First-principles data

Formula, Space group, Case, Functional, Result
LaAg₂Al₂, "I4/mmm, tetragonal", +1% uniaxial strain along [110], MACE-MPA-0 (machine-learned potential), lowest optical phonon at the zone centre (negative if imaginary) 60.49 cm⁻¹
BeZnSi₂P₄, "I4̄, tetragonal", -, PBEsol, elastic constant C13 66.60 GPa; elastic constant C33 156.6 GPa; elastic constant C44 78.06 GPa; Poisson's ratio (Hill average) 0.232; longitudinal speed of sound in a polycrystal 7.699 km/s; transverse speed of sound in a polycrystal 4.546 km/s